| crystal | space group | theory | magnetic moment per atom [μ_B/atom] |
|---|---|---|---|
| Mg4Ti4B6O5 | P-3m1 | PBE | 0.00 |